{"formula": "NaAg2PS4", "sg": "I-42m", "case": "Si substituting for P, 1 in 4", "xc": "hybrid DFT (HSE06)", "remark": "doubtful: the run may have ended in a false, metastable or unconverged electronic or spin state", "theoretical widest gap near the Fermi level [eV]": 2.691, "theoretical gap between filled and empty levels [eV]": 0.000}
{"formula": "ordered AlAs₀.₃₇₅Sb₀.₆₂₅", "sg": "Pm", "case": "Bi-for-Sb substitution (site 2 of 4), sublattice concentration 1/20", "xc": "hybrid DFT (HSE06)", "theoretical widest gap near the Fermi level [eV]": 1.359, "theoretical gap between filled and empty levels [eV]": 1.359}